Computed values

According to r²SCAN, Pr2(HPO3)3·H2O [P2_1/c] (remark: 4f levels left out) has a bandgap pressure coefficient αP of 27.2 meV/GPa, a computed band gap volume deformation potential of -1.39 eV, a computed hydrostatic deformation potential of the lowest direct gap (dE/d ln V) of -1.41 eV and a bulk modulus B of 51.2 GPa.
At the r²SCAN level, Sr3EuRhO6 [R-3c] shows a bandgap pressure coefficient αP of 7.9 meV/GPa, a computed band gap volume deformation potential of -0.90 eV, a computed hydrostatic deformation potential of the lowest direct gap (dE/d ln V) of -0.89 eV, a log-log slope of magnetic moment versus volume of 0.07 and a bulk modulus B of 114 GPa.
According to r2SCAN+rVV10, SrSe2 [C2/c] has a bandgap pressure coefficient αP of -17.0 meV/GPa, a computed band gap volume deformation potential of 0.67 eV, a computed hydrostatic deformation potential of the lowest direct gap (dE/d ln V) of 0.78 eV and a bulk modulus B of 39.4 GPa.
According to r2SCAN+rVV10, Pd2N2F3 [C2/m] has a bandgap pressure coefficient αP of -1.6 meV/GPa, a computed band gap volume deformation potential of 0.03 eV, a computed hydrostatic deformation potential of the lowest direct gap (dE/d ln V) of -0.16 eV, a log-log slope of magnetic moment versus volume of 0.00 and a bulk modulus B of 16.6 GPa.
At the r2SCAN+rVV10 level, Rb2P3 [Fmmm] shows a bandgap pressure coefficient αP of -26.7 meV/GPa, a computed band gap volume deformation potential of 0.51 eV, a computed hydrostatic deformation potential of the lowest direct gap (dE/d ln V) of 0.51 eV and a bulk modulus B of 19.2 GPa.
According to r2SCAN+rVV10, Cd2SeS [P3m1] has a bandgap pressure coefficient αP of 36.7 meV/GPa, a computed band gap volume deformation potential of -2.12 eV, a computed hydrostatic deformation potential of the lowest direct gap (dE/d ln V) of -2.12 eV and a bulk modulus B of 57.9 GPa.
According to r2SCAN+U, VPO4 (vanadium(III) orthophosphate) [Pnma] has a bandgap pressure coefficient αP of -32.8 meV/GPa, a computed band gap volume deformation potential of 2.19 eV, a computed hydrostatic deformation potential of the lowest direct gap (dE/d ln V) of 1.88 eV, a log-log slope of magnetic moment versus volume of 0.05 and a bulk modulus B of 66.9 GPa.
According to r²SCAN, K2Bi(IO3)5 [Aem2] has a bandgap pressure coefficient αP of -67.2 meV/GPa, a computed band gap volume deformation potential of 2.09 eV, a computed hydrostatic deformation potential of the lowest direct gap (dE/d ln V) of 2.27 eV and a bulk modulus B of 31.1 GPa.
According to r2SCAN+rVV10, C8H16B2CaN4 [Ccce] has a bandgap pressure coefficient αP of -55.1 meV/GPa, a computed band gap volume deformation potential of 0.73 eV, a computed hydrostatic deformation potential of the lowest direct gap (dE/d ln V) of 0.73 eV and a bulk modulus B of 13.2 GPa.
According to r2SCAN+rVV10, YMgScSe4 [Imma] has a bandgap pressure coefficient αP of -24.1 meV/GPa, a computed band gap volume deformation potential of 1.46 eV, a computed hydrostatic deformation potential of the lowest direct gap (dE/d ln V) of 1.46 eV and a bulk modulus B of 60.7 GPa.
At the r²SCAN level, RbLa2C6O6N6Cl [P6_3/m] shows a bandgap pressure coefficient αP of 41.0 meV/GPa, a computed band gap volume deformation potential of -2.07 eV and a bulk modulus B of 50.5 GPa.
According to r2SCAN+rVV10, WMoSe2S2 [P3m1] has a bandgap pressure coefficient αP of -20.9 meV/GPa, a computed band gap volume deformation potential of 0.84 eV, a computed hydrostatic deformation potential of the lowest direct gap (dE/d ln V) of -1.94 eV and a bulk modulus B of 40.1 GPa.
According to r²SCAN, NiAl2S4 [P4_122] has a bandgap pressure coefficient αP of -17.9 meV/GPa, a computed band gap volume deformation potential of 1.80 eV, a computed hydrostatic deformation potential of the lowest direct gap (dE/d ln V) of 2.00 eV, a log-log slope of magnetic moment versus volume of 0.07 and a bulk modulus B of 101 GPa.
According to r²SCAN, BaSr2In6O12 [P-6] has a bandgap pressure coefficient αP of 41.5 meV/GPa, a computed band gap volume deformation potential of -5.88 eV, a computed hydrostatic deformation potential of the lowest direct gap (dE/d ln V) of -6.67 eV and a bulk modulus B of 142 GPa.
At the r²SCAN level, La2Ta2O7F2 [C2/m] shows a bandgap pressure coefficient αP of 10.8 meV/GPa, a computed band gap volume deformation potential of -1.30 eV, a computed hydrostatic deformation potential of the lowest direct gap (dE/d ln V) of -1.94 eV and a bulk modulus B of 120 GPa.
At the r²SCAN level, CsC2O2 [C2/m] shows a bandgap pressure coefficient αP of -50.0 meV/GPa, a computed band gap volume deformation potential of 0.76 eV, a computed hydrostatic deformation potential of the lowest direct gap (dE/d ln V) of 0.23 eV and a bulk modulus B of 15.1 GPa.